| Compound | Symmetry | Case | Functional | Remark | Formation energy [eV] |
|---|---|---|---|---|---|
| hexagonal Ti3GeN2 | P6_3/mmc | neutral missing Ti atom (6-fold site), 48-site supercell, all Δμ = 0 relative to the elemental phases | HSE06 hybrid DFT | doubtful: it includes the strain energy of another functional's geometry | 3.54 |